Calculated properties

r2SCAN+rVV10 gives CsSn2Br4Cl (I4/mcm) a density of 4.62 g/cm³, an energy above competing phases of 1 meV/atom and a cohesive energy of 3.12 eV/atom.
DFT (PBEsol) gives Ti2GaC MAX phase a density of 5.52 g/cm³ and a states at Fermi level of 0.32 per eV per atom.
DFT (r2SCAN) predicts that ScNiSi2 (Cmcm) has a density of 4.51 g/cm³, an energy above competing phases of -11 meV/atom, a cohesive energy of 5.28 eV/atom and a states at Fermi level of 0.36 per eV per atom.
DFT (r2SCAN) predicts that Sr2NiNbO6 (I4/m) has a density of 5.86 g/cm³, an energy above competing phases of 3 meV/atom, a cohesive energy of 5.86 eV/atom and a states at Fermi level of 0.10 per eV per atom.
DFT (r2SCAN) gives YAgSn2 (P4/mmm) a density of 7.68 g/cm³, an energy above competing phases of 65 meV/atom, a cohesive energy of 3.81 eV/atom and a states at Fermi level of 0.41 per eV per atom.
DFT (PBEsol) gives Rh8Cu3Sn6 (R-3) a density of 10.72 g/cm³ and a states at Fermi level of 0.44 per eV per atom.
r2SCAN+D4 gives PaTe2 (P-3m1) a density of 7.05 g/cm³.
DFT (PBE) predicts that LaRu3B2 (P6/mmm) has a density of 9.35 g/cm³, an energy above competing phases of 30 meV/atom, a cohesive energy of 6.56 eV/atom and a states at Fermi level of 0.65 per eV per atom.